DD-RSH-CAM run on MgO, cobalt at the magnesium position (remark: a charge may not be stable; the carriers may be the host's own; this method missed its lab check) finished: highest stable defect charge state = 3 e
r2SCAN with HSE06 band edges run on anosovite-type Ta3N5, carbon at the tantalum position, on the 8f site with 6 N neighbours at a mean 2.09 Å (remark: this method missed its lab check) finished: highest stable defect charge state = 3 e, lowest value of q among the stable charge states = -1 e
DD-RSH-CAM run on o-HfO2 (Pca21, no. 29), molybdenum in an interstitial position (remark: a lower state may be missing; a further charge may be stable; this method missed its lab check) finished: highest stable defect charge state = 6 e, lowest value of q among the stable charge states = 0.00 e
r2SCAN with HSE06 band edges run on rutile GeO2, boron in an interstitial position (remark: a lower state may be missing) finished: highest stable defect charge state = 3 e, lowest value of q among the stable charge states = 0.00 e